DFT results

Q: What does AM05 give for Ru3Co2Ir4 (Immm, orthorhombic) (remark: doubtful: it includes the strain energy of another functional's geometry)?
A: The energy of mixing from Ir4Co5 and Ir4Ru5 in the I4/mmm structure is 9.304 meV/atom.